- CsCl-type RuAl Σ5(210)[001] STGB decorated with O interstitials, 0.84 solute atoms/nm²: r2SCAN meta-GGA (remark: not checked against measurements) segregation energy from the same sort of site in bulk RuAl (negative if bound) (most stable site) -0.73 eV